Calculated properties

RPBE//rev-vdW-DF2 gives Sc(N(CH3)2)3 adsorbed on Al/Sc-terminated Al3Sc(111) precovered with 15.3 Al per nm² (2.03 nm² cell) (remark: the same calculation in rev-vdW-DF2 missed its lab check on clean surfaces; the surface itself rearranges; an adsorbed state may be short-lived) an adsorption energy E_ads (negative = bound) of -2.49 eV and a change in adsorption energy relative to the clean surface (positive = weaker binding) of -1.74 eV.